Calculated properties

DFT-LDA gives the neutral V_{O} defect (next to 3 Sc and 1 Zn) in Sc₄CdZnO₈ (space group F4̄3m) (28-atom cell, chemical potentials of the pure elements) (remark: doubtful: it includes the strain energy of another functional's geometry) a defect formation energy of 6.16 eV. DFT (PBEsol) predicts that V2Ir9Cu (space group P4/mmm) has a density of states within about 0.4 eV of the Fermi level of 0.800 states/eV per atom.